Calculations on Ag4Au2Cu (Immm, No. 71) with r²SCAN yield an average nearest-neighbor distance around Au (CN = 12) of 2.877 Å.
Calculations on Ir2Ni10Cu3Au (Pmmm, No. 47) with GGA-PBEsol yield an average nearest-neighbor distance around Au (CN = 12) of 2.568 Å.
With r²SCAN, we obtain for Pt6AgAu3Cu4 (P1) an average nearest-neighbor distance around Au (CN = 12) of 2.792 Å.